Calculated properties

| compound | symmetry | theory | theoretical band gap [eV] |
|---|---|---|---|
| silver magnesium gallium telluride AgMg2GaTe4 | I-42m | G0W0 with spin-orbit coupling | 2.3 |